Simulation summary

crystal; space group; theory; heat of formation [eV per atom]
ZrAsP; P4/nmm; r2SCAN+rVV10; -0.99
Be2GeON2; P63mc; DFT (r2SCAN); -1.43
RhW₂Zn; Cmme; DFT (r2SCAN); -0.18
Cs₃Sm₇Te₁₂; Pmn2₁; HSEsol; -1.67